Calculated properties

HSE06 predicts that trigonal In2TiF6 (space group P-3m1) (ε_[1-100] = +2.4%, uniaxial) has a volume per atom of 17 A^3/atom.
r2SCAN+rVV10 predicts that cubic CoAg3 (space group Pm-3m) (remark: doubtful) has a net magnetization of 0.5 μB/atom.
N12 predicts that trigonal Mn5Pd (space group P-3m1) (using the Co5Pd cell parameters) (remark: doubtful) has a net magnetization of 0.2 μB/atom.
optPBE-vdW gives trigonal Mo4Ru3Ni3 (space group P3m1) (remark: doubtful: it includes the strain energy of another functional's geometry) a formation energy from the elements of 0.2 eV per atom.
PET-OMat-S (machine-learned potential) gives cubic CoIn2 (space group Fm-3m) (using the PdIn2 cell parameters) a longitudinal acoustic velocity (polycrystalline average) of 3.173 km/s, a S-wave velocity of the polycrystalline material of 1.764 km/s and a Debye temperature from elastic constants of 206.9 K.
HISS+SOC predicts that fluorite-type PtSn2 (+1.5% equibiaxial strain in (111), other strain components zero) has a theoretical band gap of 0.0 eV.
MACE-MPA-0 (machine-learned potential) gives cubic KBiHfTiO6 (space group F-43m) a lowest Γ-point phonon frequency excluding acoustic modes (imaginary reported as negative) of -228.8 cm^-1.
optB86b-vdW+U predicts that triclinic CuV2O6 (space group P-1) (under biaxial strain of -2.4% in the (001) plane) has a net magnetization of 0.1 μB/atom.
PBEsol predicts that tetragonal ZrRuFeSn (space group P4/nmm) has an electronic density of states near the Fermi level (within about 0.4 eV) of 0.363 states/eV per atom and an energy relative to the F-43m ordering of -10.54 meV atom⁻¹.
HSE06 predicts that monoclinic AlNbO4 has a volume per atom of 12 A^3/atom.
PET-OMat-S (machine-learned potential) predicts that tetragonal WAu4 (space group I4/m) has a lowest Γ-point phonon frequency excluding acoustic modes (imaginary reported as negative) of 62.54 cm^-1.
HLE16 predicts that monoclinic CuNbO3 (space group P2_1/c) (under biaxial strain of +2% in the (001) plane) has a median energy of optical transitions of 3.521 eV.